Calculations on CdHg$_{2}$Zn$_{3}$S$_{6}$ (P3m1) with r²SCAN yield an a of 3.975 Å and a unit-cell edge length c of 19.83 Å.